Calculated properties

## YMgHg2 (Fm-3m)
PBEsol results
phonon contribution to the resistivity at room temperature along the best-conducting axis, including spin-orbit effects: 12.63 μΩ cm
anisotropy of the resistivity tensor (largest/smallest eigenvalue) with spin-orbit effects: 1
Ziman electron-phonon resistivity at 77 K with SOC: 2.67 μΩ cm
temperature coefficient of the phonon-limited resistivity at room temperature with spin-orbit coupling: 0.34 % per K
Drude relaxation time at room temperature with spin-orbit coupling: 12.4 fs
ħω_p (PBEsol+SOC): 5.58 eV

## ZrTl (P4/mmm, #123)
PBEsol results
phonon contribution to the resistivity at room temperature along the best-conducting axis, including spin-orbit effects: 13.01 μΩ cm
anisotropy of the resistivity tensor (largest/smallest eigenvalue) with spin-orbit effects: 2.74
Ziman electron-phonon resistivity at 77 K with SOC: 3.01 μΩ cm
temperature coefficient of the phonon-limited resistivity at room temperature with spin-orbit coupling: 0.352 % per K
Drude relaxation time at room temperature with spin-orbit coupling: 11.0 fs
ħω_p (PBEsol+SOC): 5.20 eV